O6Pd2PtRh3 (C2/m) | DFT (r2SCAN) | enthalpy of formation: -0.73 eV per atom